Calculated properties

## Re-doped HfS2 (P3̅m1), 11.1% Re_Hf, 1.7×10²¹ cm⁻³, bulk layered crystal, periodic array of neutral dopants, at the undoped r2SCAN+rVV10 lattice, no spin-orbit coupling
HSE06 on r2SCAN+rVV10 geometries results
remark: not checked against measurements
theoretical mean energy of the minority-spin Re d level in the gap (above the valence band edge): 1.75 eV
theoretical bottom of the minority-spin Re d level in the gap (above the valence band edge): 1.72 eV
theoretical top of the minority-spin Re d level in the gap (above the valence band edge): 1.77 eV
filling of the minority-spin Re d level in the gap: 0.0 %
share on Re of the minority-spin Re d level in the gap: 43 %